Si randomly substituted for Sc in scandium monosilicide (Cmcm) (6.2 per 100 lattice sites, or 12% of the Sc sites) was studied in DFT (PBEsol) (remark: many defects may have changed form on relaxing), where its root-mean-square displacement of atoms from their ideal lattice positions equals 0.24 Å and its largest principal strain against the perfect crystal at equal volume (in any cell, uncertain by up to 2 points) equals 1.5 %.
Within rev-vdW-DF2//r2SCAN+rVV10, the reaction O-[C4H12NSi]* + Ru(EtCp)2 → O-Ru(EtCp)* + [C4H12NSi]EtCp (Ru(EtCp)2 = bis(ethylcyclopentadienyl)ruthenium) at a full inhibitor layer of bis(dimethylamino)dimethylsilane (bound by SiMe2(NMe2)2 + H* → SiC4H12N* + C2H7N; 0.7 per nm²) on methylated amorphous SiO2 as a model for SiOCH, with 2.8 Si–CH3 nm⁻² and 1.4 OH nm⁻² (1.45 nm² cell) (remark: not checked against measurements; one patch of a glass that a learned potential made; the slab may have a lower form) is found to have a ΔE_rxn (separated reactants → adsorbed products) of 2.83 eV and a ΔE_rxn (separated reactants → separated products) of 3.44 eV.
Within PBEsol ΔSCF on r2SCAN+rVV10 geometries, a Cl atom (in Cl4Si2; bonded to Si; one of 2 alike) of reacted Si2Cl6 (split into Cl4Si2 (on O and Ru) and 2 × Cl (on Ru)) on Ru(0001), with a quarter layer of O in hcp hollows (2×2) (coverage 0.99 per nm²) (remark: not checked against measurements; other products may be lower) is found to have a Cl 2p3/2 core-electron binding energy shift (ΔCEBE) relative to Cl bound to Si in an isolated Si2Cl6 molecule once the adsorbate-free substrate's work function is added of -2.36 eV.
the gas-phase ion-pair formation e⁻ + ZrCpMe → ZrCp⁺ + CH3⁻ + e⁻ was studied in CCSD(T)//ωB97X-D3(BJ) (remark: not checked against measurements), where its reaction threshold energy from thermochemistry at 0 K equals 8.54 eV.
Co2ScSi2 (I4/mmm) ((101) top surface, current along [010], single crystal with fully diffuse surfaces) was studied in r2SCAN + a Boltzmann size-effect model (remark: not checked against measurements; its bulk resistivity comes from a calculation that missed its lab check), where its thin-film resistivity at 295 K and 5 nm thickness equals 36.5 uOhm cm, its thin-film resistivity at 295 K and 10 nm thickness equals 27.8 uOhm cm and its thin-film resistivity at 295 K and 20 nm thickness equals 23.1 uOhm cm.
Within rev-vdW-DF2, Al(CH3)F/Rh(111) (remark: this method missed its lab check; some starts fell apart, so it may be short-lived) is found to have a formation energy ΔE_f with respect to solid aluminum and gaseous CH4, HF and H2 of -2.58 eV.
An O atom (bonded to 1 In and 2 Ga at 1.89 to 2.15 Å) in In-Ga-O in the amorphous phase (In:Ga at. ratio 2:1) (defect-free, quenched sample 2) was studied in HSE06 on r2SCAN geometries (remark: such values missed their lab check; a learned potential made the glass), where its nuclear quadrupole coupling constant C_Q of ¹⁷O equals 4.56 MHz.
P42/nmc tetragonal Hf0.5Zr0.5O2:(Ga,F), Ga on 6.25% of cation sites, F on 3.12% of anion sites (stress-free, one quasi-random Hf15Zr15Ga2O62F2 cell) was studied in hybrid DFT (HSE06) (remark: the same calculation in r2SCAN+rVV10 missed its lab check; the tetragonal cell is distorted, and is tetragonal only on average; the cell is held, and may deform if free), where its average low-frequency dielectric constant at constant strain equals 35.7, its smallest principal value of ε_r^S (static) equals 18.7, its intermediate principal value of the clamped static dielectric tensor equals 36.9 and its largest principal low-frequency dielectric constant, clamped (fixed strain) equals 51.6.
Ru at an interstitial site (Ru_i) in ordered Sc0.125Al0.875N (Cm) (an ordered alloy, in the growth that favours it most, with chemical potentials relative to the elements of 0 eV for Ru) was studied in r2SCAN with HSE06 band edges (remark: a lower state may be missing; not converged with the cell's size; not checked against measurements), where its E_f(q = -1, E_F = E_VBM) equals 11.22 eV and its E_f(q = -2, E_F = E_VBM) equals 15.58 eV.
Within one-shot HSE06 on r2SCAN+rVV10 orbitals and geometries, a self-supporting (112)-cut sheet of tetragonal anatase (I41/amd) TiO2 made up of 6 layers of cations (at +2% biaxial strain, bare) (remark: not checked against measurements) is found to have a γ_surf (mean of both faces, relative to the equally strained crystal) of 0.79 J/m².
Within detailed balance with unit sticking on rev-vdW-DF2, adsorbed CO on the Si termination of C49-TiSi2(021) (indexed with a < c < b) (remark: this method missed its lab check on binding energies) is found to have a log₁₀ of the desorption rate coefficient in s⁻¹ at 200 °C of 4.5, a log₁₀ of the desorption rate coefficient in s⁻¹ at 300 °C of 6.4 and a log₁₀ of the desorption rate coefficient in s⁻¹ at 400 °C of 7.7.
Within scalar-relativistic r2SCAN, the isolated neutral N–Os diatomic system (lowest electronic state found, spin-unrestricted) is found to have an expectation value of the total spin-squared operator S² at r = 1.1 Å of 0.75, an expectation value of the total spin-squared operator S² at r = 1.2 Å of 0.75, an expectation value of the total spin-squared operator S² at r = 1.3 Å of 0.76, an expectation value of the total spin-squared operator S² at r = 1.4 Å of 0.76 and an expectation value of the total spin-squared operator S² at r = 1.5 Å of 0.77.